First-principles data

* monoclinic ordered Ga₀.₁₂₅Al₀.₈₇₅N (Cm, No. 8), Ga-site Sc, an ordered alloy: DD-RSH-CAM zero-phonon line energy E_ZPL for capture of an electron by the defect with charge +1 5.66 eV, reorganization energy for electron capture by the q = +1 defect 0.83 eV, mean phonon energy ħω for electron capture at q = +1 74 meV, lower bound on the Huang–Rhys factor S for electron capture in charge state +1 11.2, classical ΔE_b for nonradiative electron capture at charge +1 7.03 eV, photoluminescence peak energy for radiative recombination of a conduction-band electron with the defect in charge state +1 4.83 eV
* reaction Ni(acac)2* → Ni(acac)* + acac* on Al-terminated NiAl(100), acac: acetylacetonate: RPBE//rev-vdW-DF2 reaction barrier measured from the adsorbed reactant 0.35 eV, transition-state energy referenced to the vapor-phase reactant -3.41 eV
* monoclinic hafnium(IV) oxide, O-site S neighboring interstitial Cu, charge 0, spin 1/2, on the O site with 3 Hf at a mean 2.08 Å, about C1 symmetry, nucleus: Cu with 2 O at 1.98 to 2.31 Å, 1 S at 2.20 Å and 4 Hf at 2.65 to 2.84 Å, part of the defect and with the most spin: r2SCAN on HSE06 geometries (remark: not checked against measurements; this charge is never the stable one) ⁶³Cu quadrupole coupling constant C_Q -40.8 MHz
* H₃PO₄-assisted hydrolysis of the Si–O bond in the SiO₂ cluster model Si(OH)₃-OSi(OH)₂F in aqueous solution, 3 further explicit waters, etchant at 1 mol/L, associative path: LC-ωPBE-D3(BJ)/SMD//B3LYP-D4 (remark: this method missed its lab check) Gibbs free energy of the reactant complex relative to the separated reactants at 25 °C 4.0 kJ/mol, Gibbs free energy of the first transition state (Si-O bond formation) relative to the separated reactants at 25 °C 60.3 kJ/mol, G_rel of the intermediate (adduct, 25 °C, separated reactants as reference) 55.5 kJ/mol, Gibbs free energy of TS2 (Si–O bond cleavage with 2 H transfers) relative to the separated reactants at 25 °C 64.9 kJ/mol, G_rel of the product complex (25 °C, reference: infinitely separated reactants) 25.4 kJ/mol
* unterminated α-Al₂O₃(11̄02), recoil ejection of O from the surface, kick along the outward normal to the O atom, which has 4 O-Al bonds to the surface and lies 0.92 Å below the highest atom, 1.22 nm² cell at 0 K, one trajectory after a recoil of 13.66 eV: r2SCAN molecular dynamics kinetic energy of O along the surface normal at t = 4.26 fs 12.49 eV, kinetic energy of O along the surface normal at t = 8.84 fs 10.17 eV, kinetic energy of O along the surface normal at t = 13.08 fs 8.07 eV, kinetic energy of O along the surface normal at t = 18.97 fs 5.68 eV, kinetic energy of O along the surface normal at t = 26 fs 4.03 eV, kinetic energy of O along the surface normal at t = 32.81 fs 3.06 eV
* bare Pnma-NiSi(010) (shortest cell edge along b), C atom (in C4H9S; bonded to 3 H and C) of reacted BuSH (split into C4H9S (on Si) and H (on Si)), coverage 0.89 per nm²: r2SCAN on r2SCAN+rVV10 geometries (remark: the thin slab distorts; the surface is metastable, as it has a lower form; other products may be lower) ground-state Bader charge of C 0.08 e
* non-crystalline In-Zn oxide of metal composition In:Zn = 1:5, O atom (bonded to 1 In and 3 Zn; 2.85 Å from the defect) at an O vacancy holding two H (charge 0; as two H on metals; the missing O was bonded to 2 In and 2 Zn; nearest metals Zn at 2.1 Å, Zn at 2.1 Å, In at 2.2 Å, In at 2.8 Å and Zn at 3.2 Å): DFT-r2SCAN (remark: such values missed their lab check; a learned potential made the glass) ¹⁷O QCC (C_Q) -2.12 MHz, asymmetry parameter of the nuclear quadrupole interaction 0.53
* reactant complex of the gas-phase reaction Zr(N(CH3)2)4 + C6H5OH → Zr(OC6H5)(N(CH3)2)3 + HN(CH3)2, singlet; second reactant: a molecular model of a phenolic hydroxyl; surface modeled: an oxidised carbon mask, or a resist: ωB97X-D3(BJ) H–N separation for the bond created by the reaction 1.79 angstrom, Mayer bond order for the hydrogen–nitrogen bond established in the course of the reaction 0.08
* slab of hexagonal wurtzite Al₀.₇₅Y₀.₂₅N(0001) in contact on both sides with the (0001) surface of short-circuited hafnium electrodes, 8 cation planes thick, ordered alloy with zigzag chains of the rarer cation, hcp Hf strained to fit the film, single domain: PBEsol on r2SCAN+rVV10 geometries (remark: the same calculation in r2SCAN+rVV10 missed its lab check; the electrode is strained by up to 5.0%; an interface reacted; a band edge may be pinned at the Fermi level; includes any change in the interface's bonding) electron barrier with polarization pointing away from the electrode minus that with it pointing toward the electrode -0.54 eV
* hexagonal osmium (Os) (P6₃/mmc, No. 194), vacancy-mediated migration of Ga, on Os's site, paired with a vacancy of Os: PBEsol on r2SCAN geometries (remark: the same calculation in r2SCAN missed its lab check on differences between solutes) Q with thermal equilibrium vacancies 6.03 eV, activation energy of diffusion at a fixed vacancy concentration 2.55 eV
* zinc-blende gallium monoarsenide, antisite Ga on the As sublattice neighboring antisite Ga on the As sublattice, charge -1, spin 1/2, about C1 symmetry, nucleus: Ga with 3 As at 2.45 Å and 1 Ga at 2.55 Å, 2.55 Å from the atom with the most spin: PBEsol on HSE06 geometries (remark: sensitive to the k-mesh) site spin magnetisation (Voronoi-cell integration) 0.121 electrons
* amorphous Ga-Zn oxide (Ga:Zn = 1:5), Zn atom (bonded to 4 O at 1.93 to 2.10 Å), defect-free, quenched sample 4: HSE06 on r2SCAN geometries (remark: such values missed their lab check; a learned potential made the glass) nuclear quadrupole coupling constant C_Q of ⁶⁷Zn 11.8 MHz